First-principles data

- the gas-phase dissociation LaOBr → LaBr + O: CCSD(T)//ωB97X-D3(BJ) (remark: not checked against measurements; a ground state's spin is unsure) bond strength (BDE, 0 K) 7.78 eV
- splitting of a free RuH(PF3) molecule into neutral Ru(PF3) and H fragments: r²SCAN-D4//ωB97X-D3(BJ) (remark: not checked against measurements) bond strength (BDE, 0 K) 2.86 eV
- cleavage of the Ru(NH3)–CO bond in gas-phase Ru(CO)(NH3): PBE0-D3(BJ)//ωB97X-D3(BJ) (remark: not checked against measurements; a ground state's spin is unsure) bond strength (BDE, 0 K) 2.93 eV
- gas-phase dissociation TaCl(OMe) → TaCl + OCH3: B2GP-PLYP-D3(BJ)//ωB97X-D3(BJ) (remark: not checked against measurements; a ground state's spin is unsure; spin-contaminated) bond strength (BDE, 0 K) 5.58 eV